With PBEsol on HSE06 geometries, we obtain for interstitial Al in α-Al2O3 (space group R-3c) (charge +2, spin 1/2, about C3 symmetry, nucleus: Al with 3 O at 1.77 Å and 1 Al at 2.25 Å, with the most spin) (remark: this charge is never the stable one; the isotropic part lacks core polarization) an a$_{iso}$(²⁷Al) of 1233 MHz and a ²⁷Al dipolar hyperfine coupling b (A$_{∥}$ = a$_{iso}$ + 2b) of 41.8 MHz.

With r2SCAN on HSE06 geometries, we obtain for a defect pair of substitutional C on the N site and the N vacancy (C$_{\mathrm{N}}$–V$_{\mathrm{N}}$) in AlN (charge +1, spin 1/2, about Cs symmetry, nucleus: Al with 3 N at 1.90 to 1.92 Å and 1 C at 1.99 Å, 5.98 Å from the atom with the most spin) (remark: the isotropic part lacks core polarization) an a$_{iso}$(²⁷Al) of 33.1 MHz and a ²⁷Al dipolar hyperfine coupling b (A$_{∥}$ = a$_{iso}$ + 2b) of 4.18 MHz.